Computed values

compound; case; method; remark; I_IR per cell (E ⊥ surface) [km/mol]
(0001) surface of β-Si3N4 bearing 6.0 NH2 and 6.0 NH per square nanometer; band of the antisymmetric N-H stretch of NH2 bonded to Si (one mode per cell) at the reacting site after the step N-H* + HfCl4 → N-HfCl3* + HCl, in-plane cell area of 1.5 nm²; GGA-PBEsol; "not checked against measurements; the product may have lower forms"; 2.5